Formula	Space group	System	Method	Remark	Result
ZrTiSi2	Pmc21	-	r²SCAN+rVV10	-	density of states within about 0.2 eV of the Fermi level 0.276 states/eV per atom; energy relative to the Pmn21 structure 22.88 meV/atom
NbMo$_{2}$Se$_{2}$Te$_{4}$	#156	-1.5% biaxial strain in the (0001) plane	LDA	-	density of states within about 0.2 eV of the Fermi level 0.476 states/eV per atom
TiTaNi$_{2}$Al$_{4}$	#25	-3% uniaxial strain along [001], other dimensions held	LDA	-	density of states within about 0.2 eV of the Fermi level 0.700 states/eV per atom
Nb$_{5}$Pd	#65	+2% biaxial strain in the (010) plane, other dimensions held	optPBE-vdW	-	density of states within about 0.2 eV of the Fermi level 0.953 states/eV per atom; energy relative to the unstrained cell 14.75 meV/atom; mean in-plane stress, positive in tension 6.989 GPa
ScCu$_{2}$Al$_{3}$	#191	-	HSE06	-	density of states within about 0.2 eV of the Fermi level 0.232 states/eV per atom
K$_{2}$NbF$_{4}$	#139	-	r²SCAN-L	-	density of states within about 0.2 eV of the Fermi level 0.798 states/eV per atom
ZrAuZn4	P6/mmm	-	rMS-RPBEl	-	density of states within about 0.2 eV of the Fermi level 0.396 states/eV per atom
TiNiPt$_{5}$	#123	-	HSE12	-	density of states within about 0.2 eV of the Fermi level 0.359 states/eV per atom; spin polarisation near the Fermi level -32.90 %; largest spin moment on one atom 1.518 μB
HfTiAg	P4/nmm	-	optB88-vdW	-	density of states within about 0.2 eV of the Fermi level 0.720 states/eV per atom
AuBe5-type HfNi$_{5}$	-	-	r²SCAN	doubtful: the cells may be in different spin or electronic states, so their differences needn't come from the stated change	density of states within about 0.2 eV of the Fermi level 0.767 states/eV per atom
YCuAl$_{5}$	#123	-	BLYP	-	density of states within about 0.2 eV of the Fermi level 0.387 states/eV per atom
4H hexagonal Ag	-	+1.2% uniaxial strain along [11-20]	LDA	-	density of states within about 0.2 eV of the Fermi level 0.267 states/eV per atom; mean Fermi velocity 13.62 10⁵ m/s; energy relative to the unstrained cell 0.765 meV/atom; uniaxial stress, positive in tension 1.292 GPa
Ga2NAs	R3m	at 6 GPa	mBEEF	-	density of states within about 0.2 eV of the Fermi level 0.106 states/eV per atom
Hf$_{3}$ZrCN$_{3}$	#47	-	r²SCAN+SOC	-	density of states within about 0.2 eV of the Fermi level 0.291 states/eV per atom
Zr4CN	Cmmm	-	MS1	-	density of states within about 0.2 eV of the Fermi level 0.598 states/eV per atom
VW$_{3}$CN$_{3}$	#156	-	r²SCAN	-	density of states within about 0.2 eV of the Fermi level 0.416 states/eV per atom
CoB	#187	on the lattice of RuB	SCAN	-	density of states within about 0.2 eV of the Fermi level 0.498 states/eV per atom; mean Fermi velocity 4.539 10⁵ m/s; spin polarisation near the Fermi level -19.59 %; largest spin moment on one atom 1.151 μB
Ge$_{2}$Se$_{3}$	#148	-	rVV10	-	density of states within about 0.2 eV of the Fermi level 0.687 states/eV per atom
LaSn$_{2}$	#164	-	HSE06	-	density of states within about 0.2 eV of the Fermi level 0.552 states/eV per atom; mean Fermi velocity 6.451 10⁵ m/s
Si3C	Imm2	-	PBEsol	-	density of states within about 0.2 eV of the Fermi level 0.183 states/eV per atom
Mg$_{2}$ZrIn	#123	-	r²SCAN+SOC	-	density of states within about 0.2 eV of the Fermi level 0.453 states/eV per atom; mean Fermi velocity 4.719 10⁵ m/s
YNiSb	#194	-	TPSS	doubtful: the k-mesh, or the interpolation on it, may be too coarse	density of states within about 0.2 eV of the Fermi level 0.405 states/eV per atom
Ta$_{4}$AlGe	#97	-	HSE06	-	density of states within about 0.2 eV of the Fermi level 0.445 states/eV per atom; shear modulus (Hill average) 119.9 GPa; Young's modulus (Hill average) 301.9 GPa; elastic constant C11 306.4 GPa; elastic constant C12 183.8 GPa; elastic constant C13 136.5 GPa
Hf$_{2}$TiSe$_{6}$	#148	-1.5% biaxial strain in the (0001) plane	LDA	-	density of states within about 0.2 eV of the Fermi level 0.168 states/eV per atom